First-principles data

- atacamite (Cu2(OH)3Cl): r²SCAN+U electric field gradient (EFG) Vzz at chlorine nuclei 2.46 ×10²¹ V/m², Cl-site field-gradient asymmetry parameter 0.62, absolute value of eQV_zz/h at the chlorine nucleus 4.87 MHz, highest NQR transition frequency for Cl 2.58 MHz
- KNa2AsBr6 (R3, rhombohedral): r²SCAN+rVV10 electric field gradient (EFG) Vzz at potassium nuclei 0.45 ×10²¹ V/m², K-site field-gradient asymmetry parameter 0.00, absolute value of eQV_zz/h at the potassium nucleus 0.654 MHz, highest NQR transition frequency for K 0.327 MHz, electric field gradient (EFG) Vzz at arsenic nuclei -0.36 ×10²¹ V/m², As-site field-gradient asymmetry parameter 0.00
- LaIrPtSn2 (P4/nmm): r2SCAN meta-GGA electric field gradient (EFG) Vzz at lanthanum nuclei 5.24 ×10²¹ V/m², La-site field-gradient asymmetry parameter 0.00, absolute value of eQV_zz/h at the lanthanum nucleus 26.1 MHz, highest NQR transition frequency for La 5.59 MHz
- Nb4InC2As (P-6m2): r2SCAN meta-GGA electric field gradient (EFG) Vzz at indium nuclei -21.9 ×10²¹ V/m², In-site field-gradient asymmetry parameter 0.00, absolute value of eQV_zz/h at the indium nucleus 409 MHz, highest NQR transition frequency for In 68.2 MHz, electric field gradient (EFG) Vzz at carbon nuclei 0.19 ×10²¹ V/m², C-site field-gradient asymmetry parameter 0.00
- La-Rh-Sn compound La3Rh4Sn4 (Immm, orthorhombic): r2SCAN meta-GGA electric field gradient (EFG) Vzz at tin nuclei 9.59 ×10²¹ V/m², Sn-site field-gradient asymmetry parameter 0.37
- sodium manganese bromide Na6MnBr8 (Fm-3m, cubic): r²SCAN+U+rVV10 electric field gradient (EFG) Vzz at sodium nuclei 0.163 ×10²¹ V/m², Na-site field-gradient asymmetry parameter 0.55, absolute value of eQV_zz/h at the sodium nucleus 0.409 MHz, highest NQR transition frequency for Na 0.214 MHz, electric field gradient (EFG) Vzz at manganese nuclei 0.00 ×10²¹ V/m²
- Nb-V-Ga compound NbVGa2 (P4/mmm, tetragonal): r2SCAN meta-GGA electric field gradient (EFG) Vzz at niobium nuclei 5.45 ×10²¹ V/m², Nb-site field-gradient asymmetry parameter 0.00, absolute value of eQV_zz/h at the niobium nucleus 42.2 MHz, highest NQR transition frequency for Nb 7.03 MHz, electric field gradient (EFG) Vzz at vanadium nuclei 2.98 ×10²¹ V/m², V-site field-gradient asymmetry parameter 0.00
- Ba3Y2O5Br2 (I4/mmm, tetragonal): r2SCAN meta-GGA electric field gradient (EFG) Vzz at yttrium nuclei 12.2 ×10²¹ V/m², Y-site field-gradient asymmetry parameter 0.00, electric field gradient (EFG) Vzz at bromine nuclei 3.26 ×10²¹ V/m², Br-site field-gradient asymmetry parameter 0.00, absolute value of eQV_zz/h at the bromine nucleus 24.4 MHz, highest NQR transition frequency for Br 12.2 MHz
- strontium rhodium arsenide SrRh4As2 (P42/mnm, tetragonal): r2SCAN meta-GGA electric field gradient (EFG) Vzz at strontium nuclei -4.75 ×10²¹ V/m², Sr-site field-gradient asymmetry parameter 0.41, absolute value of eQV_zz/h at the strontium nucleus 35.0 MHz, highest NQR transition frequency for Sr 5.75 MHz, electric field gradient (EFG) Vzz at rhodium nuclei -4.85 ×10²¹ V/m², Rh-site field-gradient asymmetry parameter 0.56
- yttrium scandium silicide Y3ScSi2 (Immm, orthorhombic): r2SCAN meta-GGA electric field gradient (EFG) Vzz at scandium nuclei -2.57 ×10²¹ V/m², Sc-site field-gradient asymmetry parameter 0.61, absolute value of eQV_zz/h at the scandium nucleus 13.7 MHz, highest NQR transition frequency for Sc 2.82 MHz, electric field gradient (EFG) Vzz at silicon nuclei 0.93 ×10²¹ V/m², Si-site field-gradient asymmetry parameter 0.68
- chromium manganese aluminum boride CrMnAlB2 (Amm2, orthorhombic): r2SCAN meta-GGA electric field gradient (EFG) Vzz at chromium nuclei 1.52 ×10²¹ V/m², Cr-site field-gradient asymmetry parameter 0.46, absolute value of eQV_zz/h at the chromium nucleus 5.50 MHz, highest NQR transition frequency for Cr 2.85 MHz, electric field gradient (EFG) Vzz at manganese nuclei -0.76 ×10²¹ V/m², Mn-site field-gradient asymmetry parameter 0.78
- cadmium manganese plutonium oxide Cd2MnPuO6 (R-3, rhombohedral): r²SCAN+U electric field gradient (EFG) Vzz at cadmium nuclei 16.6 ×10²¹ V/m², Cd-site field-gradient asymmetry parameter 0.00, electric field gradient (EFG) Vzz at manganese nuclei -0.30 ×10²¹ V/m², Mn-site field-gradient asymmetry parameter 0.00, absolute value of eQV_zz/h at the manganese nucleus 2.38 MHz, highest NQR transition frequency for Mn 0.714 MHz